{"formula": "Sn2HgBi2", "sg": "P-1", "case": "(001) surface, 17.2 Å film", "xc": "HSE06 hybrid DFT", "calculated band gap [eV]": 0.00}
{"formula": "In3AlN3P", "sg": "P3m1", "case": "C_{N} (next to 1 Al), sublattice concentration 1/12", "xc": "optPBE-vdW", "density of states within about 0.4 eV of the Fermi level [states/eV per atom]": 0.078}
{"formula": "Ca2Pd2Ag", "sg": "Immm", "xc": "r2SCAN+SOC", "density of states within about 0.2 eV of the Fermi level [states/eV per atom]": 0.306}
{"formula": "TiRu3P2 (010)", "sg": "Pmc21", "case": "13.6 Å thick", "xc": "r2SCAN+D3(BJ)", "remark": "doubtful: the average over energy may be far from the value at the Fermi level itself, and can even change the other way", "density of states within about 0.2 eV of the Fermi level [states/eV per atom]": 0.424}
{"formula": "LaPd2Au", "sg": "Pmma", "xc": "r2SCAN meta-GGA", "formation energy [eV/atom]": -0.80}
{"formula": "Y2OsNiSi2Ge2", "sg": "Pm", "xc": "HSEsol", "remark": "doubtful: it includes the strain energy of another functional's geometry", "energy of mixing from Y2OsNiGe4 and Y2OsNiSi4 in the Amm2 structure [meV/atom]": -0.036}
{"formula": "BaSrMgAs2 (100)", "sg": "Cmc21", "case": "4.5 Å thick", "xc": "GGA-PBEsol", "calculated band gap [eV]": 0.96}
{"formula": "La4Bi3Te", "sg": "I4/mmm", "xc": "mBEEF", "density of states within about 0.4 eV of the Fermi level [states/eV per atom]": 0.376}